* cubic C1 Rh3 Y1 (Pm-3m), uniaxially strained by +1.5% along [111]: PBEsol lowest q = 0 optical phonon frequency ν_opt (minus sign if imaginary) 102.3 cm^-1